According to rev-vdW-DF2//r2SCAN+rVV10, MgCp2 adsorbed on amorphous SiO2 with 4.1 Si-CH3 per nm² (coverage 0.69 per nm², intact) (remark: not checked against measurements; one small patch, and a learned potential made the glass) has an adsorption energy, negative when adsorption is favourable of -0.45 eV.